Simulation summary

PBEsol predicts that an ordered alloy formed by replacing 1 out of every 16 Si atoms with S in Si (space group Fd3̄m) (Si₁₅S (R3m), uncharged cell) (remark: a metastable form, as the cell has a lower one with no load) has a mean lattice constant a (of the host's cell) of 5.422 Å, a mean cell angle α (of the host's cell) of 89.36 degrees, a mean cell angle β (of the host's cell) of 89.36 degrees and a mean cell angle γ (of the host's cell) of 89.36 degrees.

RPBE predicts that an ordered alloy with C on 1 of 16 Ge sites in Ge (space group Fd-3m) (neutral Ge15C cell of symmetry F-43m) has a mean lattice constant a (of the host's cell) of 5.683 Å.

r2SCAN gives an ordered alloy formed by replacing 1 out of every 8 As atoms with N in GaAs (space group F4̄3m) (Ga₈As₇N (F4̄3m), uncharged cell) a mean lattice constant a (of the host's cell) of 5.532 Å.

PBEsol gives an ordered alloy with Cr on 1 of 8 Ti sites in TiN (space group Fm-3m) (neutral Ti7CrN8 cell of symmetry Fm-3m) a mean lattice constant a (of the host's cell) of 4.183 Å.

RPBE gives an ordered alloy formed by replacing 1 out of every 16 Cu atoms with Ir in Cu (space group Fm3̄m) (Cu₁₅Ir (charge state 0, space group Im-3m)) a mean lattice constant a (of the host's cell) of 3.689 Å.

RPBE predicts that an ordered alloy with Pb on 1 of 16 Mo sites in Mo (space group Im-3m) (neutral Mo15Pb cell of symmetry Pm-3m) has a mean lattice constant a (of the host's cell) of 3.205 Å.